First-principles data

Crystal, Symmetry, Method, Bulk modulus [GPa]
elpasolite Cs2NaUCl6, -, PBEsol, 19
V6CrRu5, Immm, PBEsol, 273
BaAuSbTe3, P21/m, PET-MAD-S 1.6+D3(BJ) (machine-learned potential), 31
Ba4AgAuO4F2, C2/m, PBEsol, 49
Cu2ZrS3, C2/m, SevenNet-l3i5 (machine-learned potential), 48
Y4CSn2, I4/mmm, PBEsol, 73
Mg4Y5Zn, P4/mmm, HSE06, 46
Zn3Sb2O6, P21/c, PBEsol, 22
La7Ac, Fm-3m, r2SCAN, 23
Zr3NbFe4P4, Pm, r2SCAN, 222
Sc3Mn2IrSn3, Amm2, PET-OMat-S (machine-learned potential), 82
MgSnFeF6, C2, PET-OMat-S (machine-learned potential), 57
ordered AlAs0.8Sb0.2, Imm2, PBEsol, 68
TlAlPo2, I4/mcm, PBEsol, 28
Sc4Ta2B3C, P1, PBEsol, 117
BaCa4Zn, P4/mmm, PBEsol, 19
MnCo2Ga8, Cmmm, PET-OMat-S (machine-learned potential), 80
TiIr2Ga, I4/mmm, PBEsol, 255
SrZn3, Pmmn, PET-OMAD-S (machine-learned potential), 39
MnFe3Co, Imm2, MEAM (force field), 178
Ni4Bi2Sb2AsP3, P1, PET-OMat-S (machine-learned potential), 103
β-NaS, P63/mmc, SevenNet-0 (machine-learned potential), 22
Mg7Pd2Ag, P3m1, MACE-MPA-0 (machine-learned potential), 47
Na2AgI2Cl, Immm, N12, 21